Computed values

Calculations on IrAsS (space group Pca2$_{1}$) (carriers: electrons, per-atom: 0.1) with r2SCAN meta-GGA yield a r2SCAN superconducting transition temperature at a doping of 0.1 electrons per atom of 2.4 K, an anisotropic T$_{c}$ at a doping of 0.1 electrons per atom (r2SCAN) of 3.3 K, an EPC constant λ at an n-type doping level of 0.1 electrons/atom (r2SCAN) of 0.48 and a logarithmic average phonon frequency ω$_{log}$ at a doping of 0.1 electrons per atom in r2SCAN of 22.9 meV.